Computed values

## Y2TiNbGe2 in P-4m2, tetragonal
DFT-PBEsol results
formation energy per atom: -0.7 eV atom⁻¹

## Mg6RhAg in I4/mmm, tetragonal
DFT-PBEsol results
formation energy per atom: -0.2 eV atom⁻¹

## Ni7Al in I4/mmm, tetragonal
hybrid DFT (HSE06) results
remark: doubtful
formation energy per atom: -0.3 eV atom⁻¹

## dehydroxylated pyrophyllite (Al2Si4O11)
rVV10 results
formation energy per atom: -3.0 eV atom⁻¹

## ScAg5 in P-62m
hybrid DFT (HSE06) results
formation energy per atom: -0.1 eV atom⁻¹

## V4C3 in Cmmm, orthorhombic
RPA@r²SCAN results
formation energy per atom: -0.5 eV atom⁻¹

## In3IrAu2 in P4/mmm, tetragonal
hybrid DFT (HSE06) results
formation energy per atom: -0.1 eV atom⁻¹

## CsKLuInCl6 in R3, rhombohedral
DFT-PBEsol results
formation energy per atom: -1.9 eV atom⁻¹

## TlNaCdO2 in C2/m, monoclinic
hybrid DFT (HSE06) results
formation energy per atom: -0.9 eV atom⁻¹

## CdO (cadmium(II) oxide) in R3m, rhombohedral
DFT (r2SCAN) results
formation energy per atom: -1.2 eV atom⁻¹
experiment: CdO (monteponite, Fm-3m): formation enthalpy -258.2 kJ/mol

## K3In2Br5 in I4/mmm, tetragonal
PET-OMat-S (machine-learned potential) results
formation energy per atom: -1.4 eV atom⁻¹

## BiNbO4 in Cmc21
SevenNet-l3i5 (machine-learned potential) results
formation energy per atom: -2.0 eV atom⁻¹